First-principles data

| compound | space group | system | functional | remark | result |
|---|---|---|---|---|---|
| Sb2Te2S | R-3m | - | r2SCAN+rVV10 | - | Sb phonon band center 93 cm-1; Te phonon band center 94 cm-1; S phonon band center 150 cm-1 |
| monoclinic AgPSe$_3$F$_6$ | C2/m | n-type conduction | r2SCAN+SOC | - | thermopower S with 1e+18 carriers/cm³ at 300 K -610 uV/K; thermopower S with 1e+19 carriers/cm³ at 300 K -412 uV/K; thermopower S with 1e+20 carriers/cm³ at 300 K -219 uV/K; thermopower S with 1e+21 carriers/cm³ at 300 K -58 uV/K |
| tetragonal ZnCuLa$_2$As$_2$O$_2$ | P$\bar{4}$m2 | 300 K | r²SCAN | - | κ-weighted median phonon group velocity for transport along the most conductive direction 1.9 km/s; median lifetime of heat-carrying phonons along the direction of highest thermal conductivity 7.0 ps |
| rhombohedral ErTlSe$_2$ | R$\bar{3}$m | n-type conduction | r2SCAN+SOC | - | thermopower S with 1e+18 carriers/cm³ at 300 K -621 uV/K; thermopower S with 1e+19 carriers/cm³ at 300 K -423 uV/K; thermopower S with 1e+20 carriers/cm³ at 300 K -227 uV/K; thermopower S with 1e+21 carriers/cm³ at 300 K -71 uV/K |
| K2TiI6O18 | R-3, rhombohedral | - | r²SCAN | - | u$_{rms}$,∥c(K, 298 K) 0.150 Å; root mean square atomic displacement (K, ⊥ c, 298 K) 0.140 Å; u$_{rms}$,∥c(Ti, 298 K) 0.106 Å; root mean square atomic displacement (Ti, ⊥ c, 298 K) 0.099 Å; u$_{rms}$,∥c(I, 298 K) 0.097 Å; root mean square atomic displacement (I, ⊥ c, 298 K) 0.098 Å |
| Cs2LuF5 | C2/m | - | r²SCAN | - | avg. on-site spring constant k of Cs 36 N/m; avg. on-site spring constant k of Lu 309 N/m; avg. on-site spring constant k of F 80 N/m |
| orthorhombic GeO | P2$_1$2$_1$2$_1$ | - | r²SCAN | - | powder d$_{eff}$ 1.30 pm/V; maximum SHG coefficient d for parallel pump and harmonic polarizations 1.78 pm/V; nonlinear optical Miller delta δ$_M$ 0.008 pm/V |
| Co$_7$Mo$_6$ μ phase | - | - | r²SCAN | - | u$_{rms}$,∥c(Mo, 298 K) 0.069 Å; root mean square atomic displacement (Mo, ⊥ c, 298 K) 0.069 Å; u$_{rms}$,∥c(Co, 298 K) 0.070 Å; root mean square atomic displacement (Co, ⊥ c, 298 K) 0.064 Å |
| normal spinel SnMg$_2$O$_4$ | - | n-type conduction | r2SCAN+SOC | - | maximum power factor per unit relaxation time (PF/τ) at 300 K 2.3 ×10¹⁰ W/(m K² s); maximum power factor per unit relaxation time (PF/τ) at 600 K 6.2 ×10¹⁰ W/(m K² s); maximum power factor per unit relaxation time (PF/τ) at 900 K 11 ×10¹⁰ W/(m K² s) |
| tetragonal HgCu$_2$SiS$_4$ | I$\bar{4}$2m | - | r²SCAN | - | (s$_{11}$ + s$_{12}$) at T = 0 K 11.1 1/TPa; elastic compliance S$_{13}$ at 0 K -7.35 1/TPa; elastic compliance S$_{33}$ at 0 K 19.9 1/TPa |
| rhombohedral Sc$_2$Te$_3$ | R$\bar{3}$ | p-type carriers | HSE06+SOC | - | thermopower S with 1e+18 carriers/cm³ at 600 K 405 uV/K; thermopower S with 1e+19 carriers/cm³ at 600 K 260 uV/K; thermopower S with 1e+20 carriers/cm³ at 600 K 103 uV/K |
| Mg2HgSe3 | Cc | electrons | r2SCAN+SOC | - | thermopower S with 1e+18 carriers/cm³ at 900 K -428 uV/K; thermopower S with 1e+19 carriers/cm³ at 900 K -237 uV/K; thermopower S with 1e+20 carriers/cm³ at 900 K -89 uV/K |
| Co2P-type FeMnP | - | - | GGA-PBEsol | - | ω$_p$ for majority-spin electrons 1.7 eV; majority-spin DOS at E$_F$ 0.31 per eV per atom; λ (majority spin) 0.28; majority-spin transport electron-phonon coupling constant 0.30; minority-spin plasma energy 1.3 eV; spin-resolved e-ph coupling parameter λ (minority spin) 0.46 |
| monoclinic HfMnSrN$_3$ | P2$_1$/m | - | r2SCAN+U | without LO-TO splitting | highest Γ-point phonon frequency 704 cm-1 |
| SrAs2O4 | C2 | - | r2SCAN and r2SCAN+rVV10 | signs depend on the cell's orientation | EO coefficient r41 0.06 pm/V; EO coefficient r63 0.02 pm/V |
| monoclinic Ga$_2$Se$_5$ | C2/m | - | r2SCAN+rVV10 | - | bulk modulus 21 GPa |